Simulation summary

compound, symmetry, theory, remark, energy of mixing from NaCaTlSn and LiCaTlSn in the F-43m structure [meV/atom]
Sn4Tl4Ca4LiNa3, P-43m, r2SCAN meta-GGA, "doubtful: the k-mesh, or the interpolation on it, may be too coarse", -3.232